Crystal; Symmetry; Case; Theory; Remark; Result
capacitor stack at 0 V (film: wurtzite Al₀.₈₆Sc₀.₁₄N (0001), both electrodes: W-terminated WN (0001)); -; 8 cation planes thick, ordered alloy with zigzag chains of the rarer cation, NiAs-type WN strained to fit the film, abrupt single-domain model, planes counted from the interface that the polarization points away from; r2SCAN+rVV10; not checked against measurements; "out-of-plane polar shift between the cation and anion sublattices at cation layer 1 0.57 Å; out-of-plane polar shift between the cation and anion sublattices at cation layer 2 0.56 Å; out-of-plane polar shift between the cation and anion sublattices at cation layer 3 0.57 Å; out-of-plane polar shift between the cation and anion sublattices at cation layer 4 0.57 Å; out-of-plane polar shift between the cation and anion sublattices at cation layer 5 0.57 Å; out-of-plane polar shift between the cation and anion sublattices at cation layer 6 0.57 Å"
In-Zn-O in the amorphous phase (In:Zn at. ratio 1:1); -; O atom (bonded to 2 In and 2 Zn at 1.98 to 2.39 Å), defect-free, quenched sample 6; DFT-r2SCAN; "such values missed their lab check; a learned potential made the glass"; "oxygen-17 quadrupolar coupling C_Q -1.91 MHz; EFG asymmetry parameter η 0.08"
amorphous In-Ga-Zn oxide (In:Ga:Zn = 1:4:1); -; "Ga atom (neighbours O at 1.82, 1.82, 1.89 and 1.93 Å; nearest metal Ga at 2.99 Å; 2.37 Å from the defect) at interstitial H (charge +1; as a hydroxyl; nearest metals Ga at 2.3 Å, Ga at 2.4 Å, Ga at 2.7 Å, Ga at 3.0 Å and Ga at 3.0 Å)"; LAK on r2SCAN geometries; "such values missed their lab check; a learned potential made the glass"; "NQCC C_Q for Ga-71 -19.4 MHz; EFG asymmetry parameter η 0.51"
O vacancy near the interface of SiO₂ on both polar faces of 4H-SiC; -; 2.6 Å into the amorphous SiO2 from interface 2, the C face, (000-1), of 4H-SiC against SiO2, total charge 0, reaction: Si-Si + H2O → Si-OH + H-Si; r2SCAN+rVV10; "one path at one site in one model; the top is that of the reactants' approach, before the bond breaks; the bond breaks after this top; not checked against measurements"; ΔETS vs. neutral site + H₂O(g) 0.57 eV
Ti-site-substituted PbTiO₃ in the perovskite structure (1 Zr per 8 f.u.); -; stress-free, space group P4mm, pseudocubic axes a ≤ b ≤ c; DFT (LDA); "the same calculation in r2SCAN+rVV10 missed its lab check; functionals give different forms of the perovskite cell; the cell is polar, so this may be a frozen ferroelectric's response"; "soft phonon frequency for polarization along a 63 1/cm; b-axis soft-mode frequency 63 1/cm; ω_soft (E ∥ c) 145 1/cm; fractional soft-mode contribution to ε_ion along a 0.15; soft-mode share of the b-axis lattice permittivity 0.15; ratio of the soft-mode dielectric strength to the ionic permittivity along c 0.45"
alpha-Al₂O₃; -; interstitial molybdenum (Moᵢ), net spin 3 μB at charge +3 and 2 μB at charge +2; HISS; "the same atoms are lower as another defect; such values missed their lab check"; "E_rel (q = +3, from the q = +2 geometry) 1.43 eV; Huang–Rhys factor for lattice relaxation after the charge-state change +2 → +3, evaluated in charge state +3 21; effective phonon energy at charge +3, +3/+2 configuration coordinate 59 meV; E_rel (q = +2, from the q = +3 geometry) 1.47 eV; Huang–Rhys factor for lattice relaxation after the charge-state change +3 → +2, evaluated in charge state +2 21; effective phonon energy at charge +2, +3/+2 configuration coordinate 62 meV"
Ga dangling-bond site backed by three N and substituted with Ge, near the interface of SiO₂ on the polar orientations of Al₀.₂₅Ga₀.₇₅N; -; 0.6 Å into the Al0.25Ga0.75N from interface 1, the metal face, (0001), of Al0.25Ga0.75N against SiO2; DFT-r2SCAN; "one site in one model; includes a wider rearrangement of the stack; the same calculation in HSE06 missed its lab check"; "energy of the +2/+1 transition level relative to the valence-band edge of Al₀.₂₅Ga₀.₇₅N 0.68 eV; energy of the +1/0 transition level relative to the valence-band edge of Al₀.₂₅Ga₀.₇₅N 1.22 eV"
β-Si₃N₄(0001) functionalized with OH at 6.0/nm² and NH at 6.0/nm²; -; band of the antisymmetric Hf-Cl stretch of Cl bonded to Hf (2 modes per cell) at the reacting site after the step O-H* + HfCl4 → O-HfCl3* + HCl, 1.5 nm² cell; r2SCAN+rVV10; "the product may have lower forms; less sure, as it couples to atoms that were held"; portion of the band attributable to the stated motion 79 %
cubic GaAs; -; interstitial platinum (Ptᵢ), neutral, 1e20 defects/cm³; PBEsol (partly with r2SCAN force constants) + T-matrix and Boltzmann transport; "the same calculation in r2SCAN missed its lab check; rough, as an atom is too loosely held to be harmonic"; "suppression of the phonon thermal conductivity at room temperature 60 %; additional thermal resistivity at room temperature 42 m K/kW"
α-cristobalite SiO₂(101) with a single-silanol density of 4.9 nm⁻²; -; "reaction O-SiH3* + tBuOH → O-SiH2(OtBu)* + H2 (co-reactant's ligand exchange; following O-H* + SiH3(NiPr2) → O-SiH3* + HNiPr2; the grafted Si is bonded to one O of the surface), 1.63 nm² cell"; HSE06-D3(BJ)//r2SCAN+rVV10 with a CCSD(T) cluster correction; not checked against measurements; "adsorption energy prior to reaction (negative values indicate binding) -0.95 eV; E(separated products) − E(separated reactants) -1.36 eV; reaction energy ΔE from non-interacting reactants to adsorbed products, desorption not included -1.41 eV; ΔE_des (gaseous product) 0.05 eV"
wurtzite AlN; P63mc; C on N's site next to Si on Al's site, charge 0, Cs symmetry, local vibrational mode: the only one, shared by the defect's Si and C; RPBE at r2SCAN's lattice; -; harm. freq. 945 1/cm
gas-phase formation of GeH₃Cl and BHCl₂ from GeH₄ and BCl₃ via ligand exchange; -; -; PBE0-D3(BJ)//ωB97X-D3(BJ); not checked against measurements; enthalpic barrier at 298 K from infinitely separated reactants along the singlet reaction path 93.5 kJ/mol
amorphous GeSe₂ network; -; reaction Ge-Se + HBr → Ge-Br + H-Se of one molecule with one Ge-Se bond, at one 2.44 Å bond picked for a low product, with the attacked Ge bonded to 2 Se, and the leaving Se to 2 Ge at an angle of 94° to the bond; rev-vdW-DF2 on r2SCAN+rVV10 geometries; "the same calculation in r2SCAN+rVV10 missed its lab check on reaction energies; a learned potential made the glass"; product-state energy with the free molecule plus empty glass as the zero of energy (negative = more stable) -0.20 eV
short-circuited metal/ferroelectric/metal stack of wurtzite Al₀.₆₇Sc₀.₃₃N (0001) on Pt(111), topped by Au(111); -; 8 cation planes thick, ordered alloy with zigzag chains of the rarer cation, fcc Pt and fcc Au strained to fit the film, abrupt single-domain model, polarized away from the top interface; PBEsol with a finer k-mesh on r2SCAN+rVV10 geometries; the same calculation in HSE06 missed its lab check; "Schottky barrier for electrons ΦBn (P away from the contact) 1.92 eV; electron injection barrier at the electrode to which the polarization points 1.75 eV; EF − EV at the interface that the polarisation points away from 0.84 eV; hole Schottky barrier height with polarization pointing toward the interface 1.00 eV"
P-doped Si₃Ge (P-4m2, 1.04% of Si sites substituted, 3.8×10²⁰ cm⁻³); -; ordered alloy, periodic array of neutral dopants, site beside 4 Si, at the undoped r2SCAN lattice, site symmetry -42m, no spin-orbit coupling; LAK on r2SCAN geometries; "the same calculation in HSE06 missed its lab check; another form is close in energy, and other methods may prefer it; the sampled k-points may miss some valleys"; "conductivity effective mass of the undoped host with an equal electron concentration in jellium 0.440 mₑ; bare plasma frequency ωp of the dopant-free host with equally many electrons in jellium 1.09 eV"
4H-SiC; -; aluminum–magnesium complex (Al_Si–Mg_Si), 4H polytype, charge 0, spin 3/2, on the hexagonal site of Si and the quasi-cubic site of Si, about Cs symmetry, nucleus: Al with 4 C at 1.96 to 1.99 Å, part of the defect, 1.96 Å from the atom with the most spin; r2SCAN on HSE06 geometries; -; "e²qQ/h of ²⁷Al 4.45 MHz; N↑ − N↓ in the atom's Voronoi cell 0.010 electrons"
bare monoclinic ZrO2(-111); -; ordered monolayer of the sulfonic acid C10H5F17O3S (R-SO3H → RSO3* + H*, R = 1H,1H,2H,2H-perfluorodecyl, H* on a surface anion), 3.38 molecules per nm², 3 per cell; r2SCAN+rVV10 on rev-vdW-DF2 geometries; not checked against measurements; reaction energy per molecule relative to the uncoated surface and gas-phase molecules (negative = favorable) -3.76 eV
amorphous In2O3; -; "In atom (bonded to 6 O; to 5 O without the defect; 3.65 Å from the defect) at an O vacancy with one H 3.8 Å away (charge -1; as H on metal; the missing O was bonded to 3 In; the metals nearest to the vacant site are In at 1.8 Å, In at 1.9 Å, In at 2.2 Å, In at 3.5 Å and In at 3.5 Å)"; HSE06 on r2SCAN geometries; "such values missed their lab check, which had only other elements; a learned potential made the glass; it may ionize in a larger cell; metals trap two of the electrons, and in HSE06 such forms are almost never as stable as charge +1"; ¹¹⁵In nuclear quadrupole coupling constant (C_Q) -168 MHz
Ga-Zn-O in the amorphous phase (Ga:Zn at. ratio 2:1); -; "O atom (neighbours Ga at 1.90 Å (which has 4 O), Ga at 1.91 Å (4 O), Ga at 1.93 Å (4 O); 2.78 Å from the defect) at an O vacancy (charge 0; the missing O was bonded to 2 Ga and 1 Zn; nearest metals Ga at 1.7 Å, Zn at 1.7 Å, Ga at 2.4 Å, Ga at 3.2 Å and Ga at 3.5 Å)"; LAK with a full core hole on r2SCAN geometries; "such values missed their lab check; a learned potential made the glass"; "change in oxygen K-edge X-ray absorption onset energy from that of the same atom without the defect 0.01 eV; O K-edge NEXAFS centroid shift referenced to the same atom without the defect -0.20 eV"
*CH₃C(N)NCH₂O → *CH₃C(N)NCH₂ + *O over Cu(111); -; -; optB88-vdW//rev-vdW-DF2; not checked against measurements; reaction energy with each species adsorbed separately 0.53 eV
the reaction MoI4* + SiH3* → MoI3* + SiH3I* on Si-terminated Mo5Si3(110); -; -; RPBE//rev-vdW-DF2; this method puts whole depositions too far uphill; reaction energy with each species adsorbed separately -1.07 eV
CdI2-type HfS₂; -; hafnium-site palladium (Pd_Hf); r2SCAN+rVV10; -; "Bader charge on Pd for defect charge state q = 0 0.62 e; Bader charge on Pd for defect charge state q = -1 0.57 e; Bader charge on Pd for defect charge state q = -2 0.42 e"
clean Co(0001); -; reaction ZnEt2 → ZnEt* + Et* (dissociative adsorption), 0.84 nm² cell; rev-vdW-DF2//r2SCAN+rVV10; not checked against measurements; energy of the product relative to the separated reactants -1.92 eV
rhombohedral LaAlO₃; -; lanthanum-site carbon (C_La); DFT-HSE06; "r2SCAN misplaces the host's 4f levels; the host's gap may be too narrow; this method missed its lab check"; "(+/-) defect level above the top of the valence band 3.28 eV; (+/-) defect level below the bottom of the conduction band 2.20 eV; (-/2-) defect level above the top of the valence band 4.48 eV; (-/2-) defect level below the bottom of the conduction band 1.00 eV"